First-principles data

We ran harmonic transition-state theory on rev-vdW-DF2 on the surface step Rh(hfac)* + H* → Rh* + Hhfac* on Rh(100) (Hhfac: hexafluoroacetylacetone (enol), hfac: hexafluoroacetylacetonate) (remark: this method missed its lab check on barriers) and found that its log10 of the reverse rate constant in s⁻¹ at 300 °C, per site at unit coverages is 4.4.